MoS₂ (3 ML, layer sequence AbA BcB AbA), sites lettered from the bottom, anions in capitals by rev-vdW-DF2 (remark: not checked against measurements; this method probably binds layers somewhat too strongly) -> E_b per interface 22.62 meV/Å^2